Computed values

Crystal; Symmetry; System; Functional; Remark; Surface energy [J/m²]
potassium trifluoroargentate(II); Pnma; (001) surface plane, 12.0 Å film; HISS; doubtful: it includes the strain energy of another functional's geometry; 0.1